Simulation summary

## CdZn3Se3Te (No. 46)
GAM results
hole effective mass (harmonic mean over directions): 0.207 mₑ
energy per atom referenced to the R3m atomic arrangement: 2.799 meV per atom

## sodium lanthanum bismuth selenide Na2LaBiSe4 (No. 10)
r²SCAN-L results
ΔEf: -1.39 eV/atom